Relaxed structures from a DFT study of HNMe2 adsorbed on Ge(111), with one H on each top Ge atom

They can include metastable forms and reference structures, such as a clean host or a free molecule. Learned potentials proposed many of the starting structures, and made any amorphous part.

A slab (C2Ge54H25N), relaxed in r2SCAN+rVV10 with the first 27 atoms held:
82
Lattice="11.9997 0 0 -5.9999 10.3921 0 0 0 31" pbc="T T F"
H 0 0 5
H 4 0 5
H 8 0 5
H -2 3.464 5
H 2 3.464 5
H 6 3.464 5
H -4 6.928 5
H 0 6.928 5
H 4 6.928 5
Ge 0 0 6.541
Ge 4 0 6.541
Ge 8 0 6.541
Ge -2 3.464 6.541
Ge 2 3.464 6.541
Ge 6 3.464 6.541
Ge -4 6.928 6.541
Ge 0 6.928 6.541
Ge 4 6.928 6.541
Ge 0 2.309 7.358
Ge 4 2.309 7.358
Ge 8 2.309 7.358
Ge -2 5.773 7.358
Ge 2 5.773 7.358
Ge 6 5.773 7.358
Ge -4 9.237 7.358
Ge 0 9.237 7.358
Ge 4 9.237 7.358
Ge 0.006 2.305 9.795
Ge 3.997 2.305 9.797
Ge 7.998 2.308 9.784
Ge -1.996 5.77 9.793
Ge 2.003 5.771 9.794
Ge 6.001 5.777 9.797
Ge -4 9.236 9.8
Ge 0.004 9.234 9.793
Ge 4.007 9.232 9.796
Ge 2.003 1.148 10.633
Ge 6.004 1.153 10.601
Ge 9.998 1.155 10.588
Ge 0.005 4.614 10.611
Ge 4.004 4.615 10.611
Ge 8.002 4.614 10.598
Ge -1.996 8.079 10.609
Ge 2.006 8.079 10.611
Ge 6.006 8.082 10.638
Ge 6.005 1.149 13.036
Ge 10.004 1.151 13.015
Ge 8.006 4.613 13.031
Ge -1.989 8.075 13.048
Ge 2.001 1.144 13.084
Ge 0.006 4.611 13.052
Ge 4.007 4.614 13.052
Ge 2.009 8.08 13.052
Ge 6.01 8.085 13.091
Ge 8.011 0.002 13.817
Ge 11.984 0.01 13.85
Ge 2.009 3.461 13.841
Ge 6.012 3.456 13.822
Ge 10.002 3.452 13.816
Ge -3.979 6.911 13.831
Ge 0.011 6.921 13.83
Ge 4.005 6.92 13.843
Ge -1.982 10.38 13.834
H 8.021 0.011 15.361
H 11.87 0.087 15.375
H 9.997 3.44 15.359
H 2.011 3.476 15.385
H 6.021 3.454 15.366
H -3.926 6.829 15.368
H 0.008 6.923 15.374
H 3.988 6.907 15.386
H -1.901 10.376 15.371
H -3.396 8.779 16.828
N -4.262 9.303 16.781
H 6.596 7.549 16.898
H 2.747 0.732 17.011
H 5.713 9.045 17.21
H 1.004 0.797 17.28
C 1.902 0.195 17.442
C 6.662 8.527 17.376
H 2.056 0.113 18.53
H 6.774 8.38 18.462

A slab (C2Ge54H25N), relaxed in r2SCAN+rVV10 with the first 27 atoms held:
82
Lattice="11.9997 0 0 -5.9999 10.3921 0 0 0 31" pbc="T T F"
H 0 0 5
H 4 0 5
H 8 0 5
H -2 3.464 5
H 2 3.464 5
H 6 3.464 5
H -4 6.928 5
H 0 6.928 5
H 4 6.928 5
Ge 0 0 6.541
Ge 4 0 6.541
Ge 8 0 6.541
Ge -2 3.464 6.541
Ge 2 3.464 6.541
Ge 6 3.464 6.541
Ge -4 6.928 6.541
Ge 0 6.928 6.541
Ge 4 6.928 6.541
Ge 0 2.309 7.358
Ge 4 2.309 7.358
Ge 8 2.309 7.358
Ge -2 5.773 7.358
Ge 2 5.773 7.358
Ge 6 5.773 7.358
Ge -4 9.237 7.358
Ge 0 9.237 7.358
Ge 4 9.237 7.358
Ge 0.003 2.308 9.794
Ge 4.001 2.314 9.797
Ge 8.004 2.308 9.793
Ge -1.996 5.771 9.793
Ge 2.006 5.77 9.795
Ge 6.001 5.774 9.8
Ge -4.003 9.234 9.797
Ge -0.001 9.24 9.784
Ge 4.007 9.234 9.796
Ge 2.004 1.152 10.611
Ge 6.003 1.153 10.601
Ge 10.005 1.151 10.611
Ge 0.006 4.616 10.611
Ge 4.006 4.619 10.633
Ge 8.004 4.617 10.608
Ge -1.995 8.083 10.598
Ge 1.998 8.085 10.586
Ge 6.003 8.077 10.638
Ge 6.007 1.153 13.037
Ge 8.011 4.613 13.047
Ge -1.992 8.08 13.031
Ge 2.004 8.081 13.012
Ge 10.006 1.148 13.051
Ge 2.007 1.151 13.051
Ge 0.01 4.617 13.052
Ge 4.009 4.623 13.084
Ge 6.002 8.073 13.092
Ge 0.009 0 13.843
Ge -1.989 3.458 13.83
Ge 2.007 3.458 13.841
Ge 6.018 3.455 13.834
Ge -3.976 6.918 13.831
Ge 0.011 6.933 13.815
Ge 3.981 6.937 13.848
Ge -1.988 10.386 13.822
Ge 2.003 10.381 13.817
H 0.011 0.022 15.386
H 1.994 3.448 15.385
H 6.064 3.387 15.372
H -1.992 3.46 15.374
H -3.875 6.914 15.368
H 0.02 6.944 15.359
H 3.853 7.001 15.373
H -1.982 10.379 15.366
H 2.001 10.366 15.36
H 6.697 5.494 16.823
N 5.809 5.979 16.769
H 6.749 7.848 16.875
H 4.744 4.19 17.011
H 5.01 7.861 17.178
H 3.808 5.665 17.264
C 4.78 5.195 17.434
C 5.935 7.303 17.354
H 6.113 7.29 18.441
H 4.924 5.113 18.523

A slab (C2Ge54H25N), relaxed in r2SCAN+rVV10 with the first 27 atoms held:
82
Lattice="11.9997 0 0 -5.9999 10.3921 0 0 0 31" pbc="T T F"
H 0 0 5
H 4 0 5
H 8 0 5
H -2 3.464 5
H 2 3.464 5
H 6 3.464 5
H -4 6.928 5
H 0 6.928 5
H 4 6.928 5
Ge 0 0 6.541
Ge 4 0 6.541
Ge 8 0 6.541
Ge -2 3.464 6.541
Ge 2 3.464 6.541
Ge 6 3.464 6.541
Ge -4 6.928 6.541
Ge 0 6.928 6.541
Ge 4 6.928 6.541
Ge 0 2.309 7.358
Ge 4 2.309 7.358
Ge 8 2.309 7.358
Ge -2 5.773 7.358
Ge 2 5.773 7.358
Ge 6 5.773 7.358
Ge -4 9.237 7.358
Ge 0 9.237 7.358
Ge 4 9.237 7.358
Ge 0.002 2.308 9.794
Ge 4.002 2.308 9.793
Ge 8.002 2.316 9.798
Ge -2.006 5.767 9.797
Ge 2.002 5.774 9.791
Ge 6.008 5.769 9.798
Ge -3.998 9.236 9.793
Ge 0.005 9.235 9.789
Ge 4.003 9.237 9.795
Ge 6.005 1.15 10.599
Ge 2.003 1.153 10.61
Ge 10.002 1.155 10.612
Ge 0.003 4.619 10.603
Ge 4.003 4.619 10.603
Ge -1.993 8.08 10.598
Ge 2.006 8.081 10.612
Ge 6.004 8.079 10.611
Ge 8.001 4.616 10.652
Ge 6.002 1.151 13.033
Ge 0.005 4.617 13.039
Ge 4.003 4.613 13.038
Ge -1.992 8.081 13.032
Ge 2.005 1.152 13.051
Ge 10.005 1.155 13.052
Ge 7.995 4.612 13.114
Ge 2.009 8.082 13.053
Ge 6.007 8.08 13.051
Ge 8.002 0.002 13.83
Ge 5.984 3.445 13.842
Ge -1.982 3.461 13.843
Ge 2.005 3.464 13.825
Ge -3.984 6.939 13.837
Ge 0.006 6.925 13.823
Ge 4.009 6.92 13.831
Ge -5.994 10.389 13.832
Ge -1.99 10.386 13.822
H 7.997 0.006 15.373
H -1.909 3.448 15.382
H 5.899 3.381 15.372
H 2.008 3.468 15.369
H -0.004 6.921 15.367
H 4.009 6.914 15.374
H -3.945 7.024 15.374
H -5.992 10.387 15.376
H -1.981 10.38 15.365
N 7.723 4.589 16.886
H 6.545 6.32 16.948
H 8.575 5.13 16.971
H 8.764 2.793 17.163
H 5.677 4.808 17.223
H 7.012 2.683 17.342
C 6.607 5.344 17.431
C 7.885 3.308 17.552
H 6.667 5.495 18.521
H 7.98 3.389 18.647

A slab (C2Ge54H25N), relaxed in r2SCAN+rVV10 with the first 27 atoms held:
82
Lattice="11.9997 0 0 -5.9999 10.3921 0 0 0 31" pbc="T T F"
H 0 0 5
H 4 0 5
H 8 0 5
H -2 3.464 5
H 2 3.464 5
H 6 3.464 5
H -4 6.928 5
H 0 6.928 5
H 4 6.928 5
Ge 0 0 6.541
Ge 4 0 6.541
Ge 8 0 6.541
Ge -2 3.464 6.541
Ge 2 3.464 6.541
Ge 6 3.464 6.541
Ge -4 6.928 6.541
Ge 0 6.928 6.541
Ge 4 6.928 6.541
Ge 0 2.309 7.358
Ge 4 2.309 7.358
Ge 8 2.309 7.358
Ge -2 5.773 7.358
Ge 2 5.773 7.358
Ge 6 5.773 7.358
Ge -4 9.237 7.358
Ge 0 9.237 7.358
Ge 4 9.237 7.358
Ge 0.004 2.307 9.793
Ge 4.006 2.306 9.795
Ge 8.001 2.31 9.8
Ge -2.003 5.77 9.797
Ge 1.999 5.776 9.784
Ge 6.008 5.77 9.796
Ge -3.997 9.236 9.794
Ge 0.001 9.241 9.797
Ge 4.004 9.236 9.793
Ge 2.006 1.152 10.611
Ge 6.006 1.155 10.632
Ge 10.005 1.152 10.609
Ge 0.005 4.619 10.597
Ge 3.998 4.62 10.587
Ge 8.004 4.613 10.639
Ge -1.995 8.08 10.611
Ge 2.003 8.081 10.602
Ge 6.005 8.079 10.611
Ge 10.011 1.149 13.048
Ge 0.008 4.616 13.03
Ge 4.004 4.617 13.013
Ge 2.007 8.082 13.037
Ge 2.009 1.153 13.052
Ge 6.009 1.159 13.082
Ge 8.002 4.608 13.093
Ge -1.993 8.079 13.051
Ge 6.006 8.076 13.051
Ge -1.975 3.454 13.831
Ge 2.011 3.469 13.815
Ge 5.981 3.472 13.849
Ge -3.991 6.928 13.843
Ge 0.012 6.922 13.822
Ge 4.003 6.917 13.817
Ge -5.989 10.386 13.83
Ge -1.993 10.386 13.841
Ge 2.018 10.384 13.834
H -1.869 3.45 15.367
H 2.019 3.48 15.359
H 5.853 3.53 15.374
H 0.018 6.914 15.366
H 4.001 6.903 15.361
H -3.989 6.951 15.386
H 2.061 10.319 15.372
H -5.992 10.387 15.374
H -2.004 10.377 15.384
H 8.721 2.063 16.825
N 7.826 2.537 16.772
H 8.745 4.419 16.843
H 6.788 0.738 17.05
H 7.009 4.414 17.166
H 5.833 2.204 17.284
C 7.942 3.87 17.338
C 6.813 1.75 17.456
H 8.132 3.873 18.423
H 6.965 1.689 18.545
